Computed values

1. Cs2AgLaCl6 (Fm-3m): RPBE Poisson's ratio (Hill average) 0.367, longitudinal speed of sound in a polycrystal 2.933 km/s, transverse speed of sound in a polycrystal 1.345 km/s, elastic Debye temperature 137.1 K
2. cobalt monosilicide (F-43m, No. 216): SevenNet-l3i5 (machine-learned potential) formation energy 0.33 eV/atom; vs experimental value: CoSi (P213): formation enthalpy = -100 kJ/mol (298 K)
3. CrMoN2 (P-3m1, No. 164): GGA-PBEsol density 8.249 g/cm³, mean distance to the nearest neighbour 2.052 Å, lattice constant a 2.764 Å, lattice constant c 5.353 Å, mean distance from the Cr site to its 6 nearest neighbours 2.020 Å
4. KLaSn2O6 (P4/mmm), started as Cm: PBE0@PBE calculated smallest direct gap 4.498 eV